First-principles data

| Crystal | System | Method | Remark | Mass-weighted atomic displacement on charge capture or emission, ΔQ (+2/+1) [amu^½ Å] |
|---|---|---|---|---|
| interstitial Si near the interface of SiO2 on Si(001) (model 3) | within the a-SiO2 film, 0.2 Å away from interface no. 1, (2 O, 2 Si)-coordinated at net charge +2, (1 O, 2 Si)-coordinated at net charge 0 | HSE06 | one site in one model; one charge is only metastable; the defect moves or rebonds away from this site; its depth differs with its charge; this method missed its lab check; includes rebonding | 18.7 |